Computed values

Calculations on an O atom (neighbours Zn at 1.98 Å (which has 4 O), Zn at 2.04 Å (4 O), In at 2.18 Å (5 O), In at 2.26 Å (5 O); 2.41 Å from the defect) at an O vacancy (charge +2; the missing O was bonded to 2 In and 1 Zn; nearest metals Zn at 2.2 Å, In at 2.6 Å, In at 2.6 Å, Zn at 2.9 Å and In at 3.1 Å) in amorphous InGaZnO_x (In/Ga/Zn molar ratio 3/1/2) with r²SCAN ΔSCF (remark: not checked against measurements; a learned potential made the glass; without the cell's charged background, about 0.2 eV higher per unit of positive charge) yield an O 1s chemical shift in binding energy, referenced to the average of all O sites in the defect-free film of 0.76 eV.
With HISS, we obtain for substitutional Zr on the Mg site in rock-salt MgO (overall spin moment 1 μB when the defect charge is +1, 2 μB when it is 0) (remark: this method missed its lab check) an E(0/+) - E_VBM of 6.57 eV and an E_CBM - E(0/+) of 1.24 eV.
Calculations on an O atom (bonded to 2 Ga and 1 Zn; 3.05 Å from the defect) at an O vacancy (charge +2; the missing O was bonded to 2 Ga and 1 Zn; nearest metals Zn at 2.6 Å, Zn at 3.0 Å, Ga at 3.1 Å, Ga at 3.2 Å and Ga at 3.6 Å) in gallium zinc oxide (amorphous, 2 Ga per 1 Zn) with r2SCAN (remark: not checked against measurements; a learned potential made the glass; without the cell's charged background, about 0.2 eV higher per unit of positive charge; with the core hole its sign may differ) yield a ΔEB(O 1s, initial state) with respect to the pristine-film O average of 0.25 eV and an O 1s binding energy shift in the initial-state approximation, relative to the same atom without the defect of -0.16 eV.
With rev-vdW-DF2, we obtain for an ordered monolayer of the phosphonic acid C12H11O3P (R-PO(OH)2 → RPO3H* + ½ H2, R = biphenyl-4-yl) on clean Ag(111) (packing density 3.47 molecules/nm², 1 per supercell) (remark: not checked against measurements) a reaction energy per molecule relative to the uncoated surface and gas-phase molecules (negative = favorable) of -1.58 eV, a grafting energy per unit area from the vapour onto the ungrafted surface (negative = favourable) of -5.5 eV/nm² and a work function of the surface without the monolayer of 4.81 eV.
Calculations on hexafluoroacetylacetone (enol) adsorbed on bare wurtzite ZnO(10-10) (coverage 0.75 per nm², reacted: split into C5HO2F6 (on Zn) and H (on O), 1 O-H bond opened) with ωB97M-V//r²SCAN+rVV10 (remark: not checked against measurements; other products may be lower) yield an adsorption energy of the reacted state relative to the gas-phase molecule (negative if exothermic) of -2.73 eV.
Calculations on the reaction O-H* + O-Mg(OH)* → (O)2Mg* + H2O (condensation; following O-H* + MgCp2 → O-Mg(C5H5)* + CpH and then O-Mg(C5H5)* + H2O → O-Mg(OH)* + CpH; the grafted Mg is bonded to one O and two OH of the surface) on hydroxylated α-Al2O3(0001) slab carrying 15.3 bridging OH groups per square nanometre (A_cell = 1.37 nm²) with r²SCAN+rVV10 (remark: charges from the smooth valence density) yield a transition-state Bader charge of the reacting hydrogen atom of 0.63 e and a transition-state Bader charge of the reacting magnesium atom of 1.67 e.
Calculations on an O atom (neighbours Ga at 1.84 Å (which has 4 O), Ga at 1.85 Å (4 O), Zn at 2.01 Å (4 O)) in amorphous InGaZnO_x (In/Ga/Zn molar ratio 1/1/2) (defect-free quenched configuration #7, spectral broadening 1 eV, measured ZnO peak used as the energy calibration standard) with r²SCAN with half a core hole (remark: such values missed their lab check; a learned potential made the glass) yield an oxygen K-edge XAS onset (0.25 Mb cross-section threshold) of 532.66 eV, a center of mass of the O K-edge XAS spectrum between 528 and 548 eV of 539.24 eV, a 1st peak energy in O K-XANES (of 4 peaks) of 535.2 eV, an energy position of oxygen K-edge XANES peak 2 of 4 of 537.1 eV, an energy of the 3rd of 4 peaks in the O K-edge XAS spectrum of 544.2 eV and a photon energy of the 4th of 4 absorption maxima at the oxygen K edge of 546.6 eV.
With PBEsol, we obtain for the band of the Si-Cl stretch of Cl bonded to Si (one mode per cell) at the reacting site after the step SiHCl3(g) → SiHCl2* + Cl* (at two neighbouring top atoms (bare Si and bare Si)) on otherwise H-passivated (111) surface of Si (1.2 nm² per periodic cell) (remark: not checked against measurements; the product may have lower forms) a per-cell infrared absorption intensity for light polarized normal to the surface of 5.6 km/mol.
With LAK on r²SCAN geometries, we obtain for an In atom (bonded to 6 O; 3.43 Å from the defect) at an O vacancy holding one H (charge -1; as H on metal; the missing O was bonded to 2 In and 1 Ga; nearest metals In at 1.8 Å, In at 1.8 Å, Ga at 2.1 Å, In at 3.1 Å and Ga at 3.2 Å) in amorphous InGaZnO_x (In/Ga/Zn molar ratio 4/2/3) (remark: such values missed their lab check, which had only other elements; a learned potential made the glass; it may ionize in a larger cell; metals trap two of the electrons, and in HSE06 such forms are almost never as stable as charge +1) an indium-115 quadrupolar coupling C_Q of 136 MHz.
With transition-state theory with Eckart tunneling on PW6B95-D3(BJ)//ωB97X-D3(BJ), we obtain for the gas-phase conversion of NbHCl4 to NbH2Cl3 via protonolysis by H2 with release of HCl (remark: the same calculation in ωB97M-V missed its lab check on rates) a log10 of the bimolecular rate constant in cm³/(molecule·s) at 100 °C (high-pressure limit) of -30.0, a log10 of the bimolecular rate constant in cm³/(molecule·s) at 200 °C (high-pressure limit) of -26.1, a log10 of the bimolecular rate constant in cm³/(molecule·s) at 300 °C (high-pressure limit) of -23.6 and a log10 of the bimolecular rate constant in cm³/(molecule·s) at 400 °C (high-pressure limit) of -21.8.
Calculations on a shorted capacitor of polar (Pca21) Hf0.5Zr0.5O2 (001) between Ti-ended TiN(111) electrodes (8 cation planes thick, ordered alloy, rock-salt TiN strained to fit the film, abrupt single-domain model, polarization counted from cubic fluorite, with Nb in place of all the outermost cations and 1/2 O added for each outermost cation at its top interface, polarized away from the top interface) with r²SCAN+rVV10 (remark: not checked against measurements; the film became distorted at an interface) yield an out-of-plane electric field Ez inside the film (negative if antiparallel to P) of -7.2 MV/cm.
Calculations on CH3CH(CH3)OH(ads) → CH3CH(CH3)O(ads) + H(ads) on MeCp-covered Ir(111) (1.9 MeCp/nm²) (slab cell with a surface area of 1.61 nm²) with r²SCAN+rVV10//rev-vdW-DF2 (remark: the same calculation in rev-vdW-DF2 missed its lab check on clean surfaces' barriers; any barrier to entering the layer is left out) yield an ETS relative to the gas-phase reactant of -0.21 eV.
Calculations on inward N transport at the spin-polarized, ferromagnetic Ni(111) surface (4.2 at./nm² of adsorbed N (2 per simulation cell), surface-to-subsurface migration of the weakest-bound atom between its most stable sites, final depth up to 2.15 Å, others as surface spectators) with BEEF-vdW on rescaled rev-vdW-DF2 geometries (remark: not checked against measurements; the saddle leads to a state with another adatom moved) yield an Ea (overall, without ZPE) of 1.06 eV.
Calculations on CH3CH2I* → C2H5* + I* on EtCp-precovered Ru(0001) (1.9 EtCp/nm²) (slab cell with a surface area of 1.59 nm²) with harmonic transition-state theory on RPBE//rev-vdW-DF2 (remark: further bonds break past the saddle) yield a log10 of the rate constant of the forward reaction in s⁻¹ at 200 °C of 11.9, a log10 of the rate constant of the forward reaction in s⁻¹ at 300 °C of 12.1, a log10 of the rate constant of the forward reaction in s⁻¹ at 400 °C of 12.2 and a log10 of the reverse rate constant in s⁻¹ at 300 °C, per site at unit coverages of 7.6.
With r²SCAN + Kubo-Greenwood on PBEsol geometries, we obtain for randomly distributed N interstitials in hexagonal Co in P6_3/mmc (defect-to-lattice-site ratio 12.0:100, initial spin moments aligned parallel, no thermal displacements, directional average) (remark: not checked against measurements; functionals differ widely on it; this functional tends to overestimate metals' moments) a residual resistivity ρ_↑ of the spin channel parallel to the initial magnetic moments of 230 μΩ cm and a spin-down residual resistivity (spin antiparallel to the initial moments) of 170 μΩ cm.
With harmonic transition-state theory on rev-vdW-DF2, we obtain for the reaction AlH2(N(CH3)2)* → AlH(N(CH3)2)* + H* on Al-terminated Ni2Al3(10-11) (remark: this method missed its lab check on barriers) a log10 of the rate constant of the forward reaction in s⁻¹ at 200 °C of 8.0, a log10 of the rate constant of the forward reaction in s⁻¹ at 300 °C of 8.9, a log10 of the rate constant of the forward reaction in s⁻¹ at 400 °C of 9.6, a log10 of the reverse rate constant in s⁻¹ at 300 °C, per site at unit coverages of 9.3 and a log10 γ at 300 °C, γ = reaction probability per gas-surface collision of 0.0.
Calculations on substitutional Cl on the O site complexed with substitutional Si on the Zr site in monoclinic ZrO2 in P2_1/c (charge 0, spin 1/2, on the O site with 3 Zr at a mean 2.09 Å, about C1 symmetry, nucleus: O with 4 Zr at 2.14 to 2.30 Å, 3.83 Å from the atom with the most spin) with PBEsol on HSE06 geometries (remark: this charge is never the stable one) yield an isotropic part of the ¹⁷O hyperfine tensor of 0.17 MHz, an axial component of the ¹⁷O hyperfine tensor, (A∥ − A_iso)/2 of -3.06 MHz, an e²qQ/h for ¹⁷O of -0.56 MHz and an integrated spin magnetization in the atom's Voronoi volume of 0.031 electrons.
With r²SCAN-D4//ωB97X-D3(BJ), we obtain for the reactant complex of the gas-phase abstraction MoHCp(CO)3 + O → MoCp(CO)3 + OH (spin multiplicity 3) (remark: not checked against measurements) an enthalpy at 298 K with respect to the infinitely separated reactants of -161.7 kJ/mol.
With transition-state theory on PBEsol with r²SCAN+rVV10's prefactor, we obtain for a single In adatom on Ta(110) (remark: the same calculation in r2SCAN+rVV10 missed its lab check on barriers; only a scale, as the barrier is under 3 kT) a jump rate per path along the easiest diffusion direction at 400 °C of 1.6e+11 s⁻¹.
With transition-state theory on HSE06//r²SCAN+rVV10 with r²SCAN+rVV10's prefactor, we obtain for a single S adatom on bare AlN(10-10) (remark: the same calculation in r2SCAN+rVV10 missed its lab check on barriers) a hop frequency per pathway in the second easiest direction at 25 °C of 1.2e-15 s⁻¹, a hop frequency per pathway in the second easiest direction at 100 °C of 6.1e-10 s⁻¹, a hop frequency per pathway in the second easiest direction at 250 °C of 0.0020 s⁻¹ and a hop frequency per pathway in the second easiest direction at 400 °C of 7.9 s⁻¹.
With HSE06, we obtain for an adatom of Fe on free-standing monolayer 2H-MoSe2 (remark: not checked against measurements) a binding energy of the free neutral atom to the sheet (positive if bound) of 0.61 eV.
With optB86b-vdW on r²SCAN geometries, we obtain for substitutional Os on the Al site in cubic AlMo3 in Pm-3n (remark: not checked against measurements) an Os impurity formation energy, referenced to bulk Os and bulk Al of 1.50 eV.
Calculations on an unsupported Ø 2 nm nanowire with [111] axial orientation, made of cubic AlIr in Pm-3m (122-atom Al61Ir61 repeat unit) with RPBE on rescaled r²SCAN geometries (remark: this method missed its lab check on elements' work functions) yield a WF of 4.81 eV.
Calculations on a bilayer of WSiGeN4 (N-Ge-N-W-N-Si-N from the bottom) on WSiGeN4 (N-Si-N-W-N-Ge-N from the bottom) in AbBcBbA CbBaBbC stacking (anion positions in capital letters, lowest atomic plane first) with LDA (remark: not checked against measurements) yield an energy relative to AbBcBbA BaAcAaB stacking of 37.25 meV per unit cell, a vertical distance between the nearest atomic planes of adjacent layers of 3.013 Å, a frequency of the shearing vibration between rigid layers of 7.4 1/cm and a rigid-layer breathing mode frequency of 19.3 1/cm.
Calculations on an interstitial K atom in ordered Hf0.5Zr0.5O2 in Cmmm (at the chemical-potential limit giving the lowest formation energy, Δμ(K) = -0.03 eV (elemental reference)) with r²SCAN with HSE06 band edges (remark: a lower state may be missing; the host itself is unstable; the chemical potentials are unsure; not checked against measurements) yield a formation energy at the VBM for charge state +1 of 0.81 eV and a defect formation energy E^f for a mid-gap Fermi level of 3.46 eV.
Calculations on substitutional Mg on the Ga site complexed with an interstitial H atom in zinc-blende GaP in F-43m (charge -1, spin 1/2, about Cs symmetry, nucleus: H with 1 P at 1.55 Å and 1 Mg at 2.13 Å, part of the defect, 3.99 Å from the atom with the most spin) with DD-PBE0 on HSE06 geometries (remark: this charge is never the stable one) yield an isotropic component of the ¹H hyperfine tensor of 365 MHz, a ¹H dipolar hyperfine coupling T (A∥ = a_iso + 2T) of 0.61 MHz and an integrated spin magnetization in the atom's Voronoi volume of 0.200 electrons.
With rev-vdW-DF2, we obtain for an ordered monolayer of the phosphonic acid C6H2F5O3P (R-PO(OH)2 → RPO3H* + ½ H2, R = pentafluorophenyl) on uncoated TiN(100) substrate (packing density 3.2 molecules/nm², 2 per supercell) (remark: this kind of calculation missed its lab check; such tilts were far too large) an average tail tilt angle from the surface normal of 42 deg.
Calculations on substitutional Co on the Sn site in rutile SnO2 (ground-state configuration in each charge state) with r2SCAN (remark: not checked against measurements) yield a relaxation volume ΔV_rel of the 0 charge state of -10.3 Å^3.
Calculations on tetragonal (P42/nmc) Hf0.5Zr0.5O2 with Ca on 6.25% of the cation sites and Ta on 12.5% of the cation sites (stress-free, one quasi-random Hf13Zr13Ta4Ca2O64 cell) with r²SCAN+rVV10 (remark: the tetragonal cell is distorted, and is tetragonal only on average) yield an effective coordination number of tantalum of 5.5, an average bond length lav of Ta of 1.977 Å, an effective coordination number of hafnium of 6.3, an average bond length lav of Hf of 2.119 Å, an effective coordination number of zirconium of 6.3 and an average bond length lav of Zr of 2.135 Å.
With r²SCAN+rVV10, we obtain for the band of the bend of CH bonded to two C and Ru (mixed with the C-C stretch of CH bonded to two C and Ru; the 3rd highest in wavenumber of 6 such; 2 modes per cell) at the reacting site before the step O-Ru(C5H5)(CO)2* + H2O → O-Ru(OH)(CO)2* + CpH (earlier: RuCpEt(CO)2 binds at O-H and loses Et as C2H6) on OH-terminated α-cristobalite SiO2(101) with 4.9 single Si-OH groups per nm² (1.6 nm² per periodic cell) (remark: such values missed their lab check in r2SCAN+rVV10) an intensity-weighted average harmonic wavenumber of 1080 1/cm.
Calculations on a Zn atom (bonded to 4 O; to 3 O without the defect; 2.82 Å from the defect) at interstitial H (charge -1; as a hydroxyl; nearest metals Zn at 2.2 Å, Zn at 2.3 Å, Zn at 2.4 Å, Zn at 2.5 Å and Zn at 2.8 Å) in gallium zinc oxide (amorphous, 1 Ga per 1 Zn) with r2SCAN (remark: not checked against measurements; a learned potential made the glass; metals trap two of the electrons; includes a lasting rearrangement of the glass; without the cell's charged background, about 0.2 eV higher per unit of positive charge; with the core hole its sign may differ) yield a ΔEB(Zn 1s, initial state) with respect to the pristine-film Zn average of -0.12 eV and a Zn 1s binding energy shift in the initial-state approximation, relative to the same atom without the defect of -0.70 eV.
With rev-vdW-DF2, we obtain for CdI2-type bilayer PbCl2, parallel layers, stacking AbC AbC (anion positions in capital letters, lowest atomic plane first) (remark: not checked against measurements) a vertical distance between the nearest atomic planes of adjacent layers of 2.718 Å, a frequency of the shearing vibration between rigid layers of 16.1 1/cm and a rigid-layer breathing mode frequency of 24.6 1/cm.